Simulation summary

r2SCAN+rVV10 predicts that ordered Sb₂Se₀.₅Te₂.₅ in Cm (remark: doubtful: it includes the strain energy of another functional's geometry) has an E_form of -0.1 eV atom⁻¹.
GW (G0W0@PBE) predicts that HfSiC₂ in P6₃mc (on the lattice of TiSiC2) has a calculated energy gap of 1.2 eV.
PBE gives VTiTaC₃ in I4mm (+0.8% biaxial strain in the (001) plane) a density of states within about 0.2 eV of the Fermi energy of 0.441 states/eV per atom, a strain energy per atom of 2.824 meV atom⁻¹ and a mean in-plane stress (negative in compression) of 5.304 GPa.
PBE gives HfTiGe₂O₈ in I4̄ (on the lattice of HfZrGe2O8) a mean nearest-neighbor separation of 1.871 Å and an average of the 8 shortest interatomic distances from the Ti site of 2.176 Å.